Calculated properties

Formula  Symmetry  Functional  Bulk modulus [GPa]
ZrNiGe  P6$_{3}$mc, no. 186  PET-OMat-S (machine-learned potential)  140
Rh$_{4}$Cu  I4/m, no. 87  MACE-MPA-0 (machine-learned potential)  236
CrIr$_{5}$  Amm2, no. 38  r2SCAN  364
ScPdAu4  C2/m  PET-OMAD-S (machine-learned potential)  157